Calculated properties

When Au on the Si site (AuSi) in β-Si3N4 (total spin moment of 1 μB in the 0 charge state and 0 μB in the -1 charge state) is calculated with DD-r2SCAN (remark: the spin is unsure; such barriers missed their lab check, and real ones can be far lower), the Marcus capture barrier (hole capture at charge -1) is 0.50 eV. We ran rev-vdW-DF2//r2SCAN+rVV10 on the reaction HCl(g) → HCl(surface, split or whole) on bare m-HfO2(001) + 2.8 HCl(ads)/nm² in a rearranged geometry (surface area of 1.05 nm² per cell) (remark: not checked against measurements) and found that its mean reaction energy (from zero up to this coverage) is -1.92 eV and its mean reaction energy (from 0.9 per nm² up to this coverage) is -1.56 eV. We ran DFT-r2SCAN on an O atom (bonded to 3 In; 3.92 Å from the defect) at an O vacancy (charge 0; the missing O was bonded to 4 In; nearest metals In at 1.9 Å, In at 2.1 Å, In at 2.3 Å, In at 3.0 Å and Ga at 3.2 Å) in amorphous In-Ga oxide (In:Ga = 3:1) (remark: not checked against measurements; a learned potential made the glass; it may ionize in a larger cell; with the core hole its sign may differ) and found that its initial-state O 1s binding-energy shift (relative to its element's mean in the defect-free film) is -0.20 eV and its initial-state O 1s binding-energy shift (relative to the same atom without the defect) is -0.09 eV. We ran r2SCAN+rVV10 on the reaction AsH2C(CH3)3(g) + CH3* → AsHC(CH3)3* + CH4(g) (exchange with a surface group; the molecule's H atom bonds to the surface group's C atom, and the rest of the molecule stays on the surface) at a surface In atom on otherwise adsorbate-free InP(001) in the 2×4 mixed-dimer structure (neighbouring P site occupied by H, cell area 2.77 nm²) and found that its zero-point correction to the activation barrier (from the adsorbed state) is -0.09 eV, its zero-point correction to the transition-state energy (relative to the separated reactants) is -0.08 eV, its zero-point correction to the adsorption energy before reaction is 0.01 eV and its zero-point correction to the reaction energy (from the separated reactants to the separated products) is 0.04 eV. When CH3N(C)CH2CHNC* dissociation into CH3N(C)CH2CH* and CN* on the Al/Co-terminated CoAl(110) surface is calculated with harmonic transition-state theory on optB88-vdW//rev-vdW-DF2 (remark: the same calculation in rev-vdW-DF2 missed its lab check on barriers; the program warned about an electronic state), the log10 of the backward rate constant in s⁻¹ (300 °C, per site at unit coverages) is 2.5. When Ir_i in amorphous HfSiO4 (q = +1, cell-to-cell mean) is calculated with DFT-r2SCAN (remark: not checked against measurements; a learned potential made the glass), the barrier to migrate 10 Å from its lowest site is 2.47 eV. When the reaction Al(CH3CH(CH2)CH3)3Cl* + RuCl(CO)3* → Al(CH3CH(CH2)CH3)2Cl* + Ru(CH3CH(CH2)CH3)Cl(CO)3* on Al-terminated RuAl(100) is calculated with r2SCAN+rVV10//rev-vdW-DF2 (remark: this method puts whole depositions too far uphill), the reaction energy (each species adsorbed separately) is 0.30 eV. When the (221) surface of Cu (Fm-3m) (unreconstructed, vicinal to (111)) is calculated with r2SCAN+rVV10 on rescaled PBEsol geometries (remark: not checked against measurements), the work function is 4.6 eV. As measured, Cu (Fm-3m) has a work function of 4.48 eV. When the Lomer dislocation in cubic GaSb (F-43m) (Burgers vector 1/2⟨110⟩, line along ⟨110⟩, glide plane (001), core structure: 5/7 ring, dipole array with cores 22 Å apart) is calculated with DFT-r2SCAN (remark: not checked against measurements; the cell has little or no gap, so it may not be converged; the crystal between the cell's cores is strongly sheared), the shortest Ga-Sb bond (at the Sb core) is 2.56 Å, the longest Ga-Sb bond (at the Sb core) is 2.89 Å and the Sb-Sb bond length (at the Sb core) is 2.87 Å. When chemical (antisite) disorder in trigonal Ni2Al3 (P-3m1) (LRO parameter 0.00, ordered = 1, random = 0, no phonons, orientation-averaged) is calculated with r2SCAN + Kubo-Greenwood on PBEsol geometries (remark: not checked against measurements; the lattice partly rebuilt itself on relaxing; a cell changed shape, which a film might not allow), the residual resistivity is 111 μΩ cm. When a H–H defect pair (H_i–H_i) in orthorhombic Si2N2O (Cmc21) (charge 0, atom: N with 3 Si at 1.71 to 1.72 Å, 4.5 Å from the defect) is calculated with DFT-r2SCAN, the Bader charge of N (ground state) is -2.31 e and the change in the Bader charge of N (from the perfect crystal) is 0.00 e. When a suspended 4-cation-layer-thick TiO2 membrane cut parallel to the (101) plane of anatase (I41/amd) (in-plane lattice constants optimized, areas taken before relaxation, unpassivated) is calculated with r2SCAN+rVV10 (remark: not checked against measurements), the mean bond length of O bound to 2 cations (at the surface) is 1.83 Å, the mean Bader charge of O bound to 2 cations (at the surface) is -1.03 e, the mean bond length of O bound to 3 cations (at the surface) is 1.96 Å and the mean Bader charge of O bound to 3 cations (at the surface) is -1.21 e. We ran scalar-relativistic Hartree-Fock on a free pair of neutral oxygen and barium atoms (lowest-energy state found, separate α and β spatial orbitals) (remark: unlike r2SCAN's) and found that its net number of unpaired spins (0.25 Å apart) is 2 and its net number of unpaired spins (0.45 Å apart) is 2. When a Zn atom (bonded to 4 O; 3.43 Å from the defect) at an O vacancy holding two H (charge +2; as one H on metal and a hydroxyl; the missing O was bonded to 1 Ga and 2 Zn; nearest metals Ga at 1.8 Å, Zn at 1.9 Å, Zn at 2.9 Å, Ga at 3.3 Å and Zn at 3.4 Å) in a-InGaZnO (In:Ga:Zn = 1:1:4) is calculated with DFT-r2SCAN (remark: such values missed their lab check; a learned potential made the glass), the quadrupole coupling C_Q of ⁶⁷Zn is -16.8 MHz and the field-gradient asymmetry η is 0.86. When Si on As's site next to a vacancy of As in zinc-blende GaAs (F-43m) (charge +2, atom: As with 4 Ga at 2.39 to 2.50 Å, 4.0 Å from the defect) is calculated with HSE06 ΔSCF on r2SCAN geometries (remark: such values missed their lab check; one k-point can split like atoms by about 0.3 eV), the core-level As 3d binding-energy shift (relative to the perfect crystal) is 0.63 eV. When the electron-attachment-induced fragmentation of vapor-phase AsOBr into AsBr⁻ and neutral O is calculated with CCSD(T)//ωB97X-D3(BJ) (remark: not checked against measurements), the thermochemical threshold energy at 0 K is 3.78 eV. We ran scalar-relativistic Hartree-Fock on a free pair of neutral technetium and indium atoms (lowest-energy state found, separate α and β spatial orbitals) (remark: unlike r2SCAN's) and found that its net number of unpaired spins (1.6 Å apart) is 4. We ran r2SCAN+rVV10 on the P42/nmc tetragonal modification of Hf0.5Zr0.5O2 (in-plane cell vectors of the polar phase's (101) plane scaled by -1% biaxial strain, own orientation of lowest energy, one special quasi-random Hf16Zr16O64 cell) and found that its mean Bader charge of Hf is 2.74 e, its mean Bader charge of Zr is 2.70 e and its mean Bader charge of O is -1.36 e. When an isolated pair of neutral Kr and Ta atoms (lowest electronic state found, relative to the separate atoms) is calculated with scalar-relativistic CCSD(T) (remark: not checked against measurements; lacks spin-orbit coupling, which matters here), the interaction energy (3 Å apart) is 0.168 eV, the interaction energy (3.25 Å apart) is 0.078 eV and the interaction energy (3.5 Å apart) is 0.025 eV. We ran DFT-r2SCAN on a Si dangling bond (backed by three O) with added SH near the interface of SiO2 on Si(001) (3.1 Å deep in a-SiO2, measured from interface 1) (remark: one site in one model; shallow levels aren't counted; a lower structure may be missing) and found that its stable charge across the gap of Si is 0.00 e. When the reaction CH3NC* + O* → CH2NC* + OH* on the Mo(111) surface is calculated with optB88-vdW//rev-vdW-DF2 (remark: not checked against measurements), the reaction energy (each species adsorbed separately) is 0.57 eV. When an H atom (of a hydroxyl; nearest O at 0.986 and 1.69 Å; its O has In at 2.24 Å (which has 5 O), In at 2.29 Å (6 O), In at 2.31 Å (5 O)) at an O vacancy holding two H (charge +2; as one H on metal and a hydroxyl; the missing O was bonded to 1 In, 1 Ga and 1 Zn; nearest metals Ga at 1.8 Å, Zn at 2.1 Å, In at 2.1 Å, Ga at 3.0 Å and Zn at 3.6 Å) in amorphous In-Ga-Zn oxide (In:Ga:Zn = 2:1:1) is calculated with DFT-r2SCAN (remark: such values missed their lab check, which had only other elements; a learned potential made the glass; includes a lasting rearrangement of the glass), the quadrupole coupling C_Q of ²H is 0.223 MHz and the field-gradient asymmetry η is 0.06. When Ru on the Al site (RuAl) in AlN (ground-state structure at each charge state q) is calculated with DFT-HSE06 (remark: not checked against measurements), the relaxation volume (charge 0) is 4.3 Å³, the slope of the formation energy with tensile biaxial strain in the (001) plane (charge 0) is -178 meV/%, the slope of the formation energy with tensile strain under uniaxial stress along [100] (charge 0, minimum over orientations) is -82 meV/% and the slope of the formation energy with tensile strain under uniaxial stress along [100] (charge 0, maximum over orientations) is -26 meV/%. We ran LC-ωPBE-D3(BJ)/SMD//B3LYP-D4 on hydrolytic Si–N scission by liquid H2O in a Si(NH2)2F-NH2 cluster representing silicon nitride (3 additional explicit water molecules, pure water, associative mechanism) (remark: this method missed its lab check; the change with temperature is unreliable; ωB97M-V's Si-N barriers are far below those from measured etch rates) and found that its log10 of the Eyring rate per bond in s⁻¹ (80 °C, in pure water) is 2.2 and its log10 of the Eyring rate per bond in s⁻¹ (160 °C, in pure water) is 2.2.